Simulation summary

[HSE06] Cd3SbI3 [Pm-3m]: enthalpy of formation = -0.39 eV/atom
[PBEsol] V2TaNbO8 [Pnc2], at 12 GPa: net spin moment = 0.32 Bohr magnetons per atom
[SCAN] RuS4Sr2 [I4/mmm]: density of states N(E) averaged over approximately EF ± 0.2 eV = 0.645 states/eV per atom
[mBEEF] Bi3Sc4Se [Cmmm], at p = 3 GPa: density of states N(E) averaged over approximately EF ± 0.2 eV = 0.344 states/eV per atom
[PBEsol] Fe2InTi2 [P4/mbm]: enthalpy of formation = -0.17 eV/atom
[r2SCAN] C2GaW3 [P63/mmc], biaxially strained by -0.8% in the (0001) plane: density of states N(E) averaged over approximately EF ± 0.4 eV = 0.593 states/eV per atom, ΔE vs. the undeformed cell = 2.323 meV per atom, average in-plane normal stress (+ tensile, − compressive) = -3.512 GPa
[PET-MAD-S 1.6 (machine-learned potential)] CInNNb [P-6m2]: volume = 11.9 A^3/atom
[HSE06] MnFe3 [P4/mmm] (remark: doubtful: it includes the strain energy of another functional's geometry): relative energy E_rel (reference: Fm-3m ordering) = 44.86 meV per atom
[HSE06] CoLi2Mn [P4/mmm]: net spin moment = 1.51 Bohr magnetons per atom
[SevenNet-l3i5 (machine-learned potential)] MnNi6Sn [P4/mmm]: minimum optical phonon frequency ω_min at the Γ point (imaginary modes negative) = 100.4 cm^-1
[PBEsol] Li2MoS4 [Fd-3m]: volume = 19.5 A^3/atom
[r2SCAN+rVV10] Ti6NiAl [Pm-3]: density of states N(E) averaged over approximately EF ± 0.2 eV = 1.227 states/eV per atom